Simulation summary

When Ga3AsSb2 (space group Imm2) is calculated with PBEsol, the a-axis lattice constant is 4.231 Å, the cell length b is 12.67 Å and the c is 5.960 Å.
We ran PBE0@PBE on neutral gallium on the aluminum site (site 1 of 3) in GaAl3B2N6 (space group Cm) (36-atom supercell) and found that its calculated largest energy gap near the Fermi level is 6.015 eV and its calculated E_LUMO − E_HOMO is 6.015 eV.